Computed values

| compound | case | theory | remark | Hf 4f7/2 chemical shift referenced to the substrate's own Hf 4f7/2 line [eV] |
|---|---|---|---|---|
| aminated monoclinic HfO2(001), with 3.8 bridging NH2 and 3.8 bridging OH per nm² | surface Hf atom (bonded to 5 O and N, and to O of the adsorbate; 1.2 Å below the adsorbate-free surface's top heavy atom) beside reacted CoCp(CO)2 (turned into C7H7CoNO2 (with NH2 from the slab, on Hf)), coverage 0.95 per nm² | PBEsol ΔSCF on r²SCAN+rVV10 geometries | its lab check passed, but had no case like this; the surface is metastable, as it has a lower form; other products may be lower; less sure, as electrons probably drifted into a level that the hole pulls down; less sure for a transition metal in a compound | -0.11 |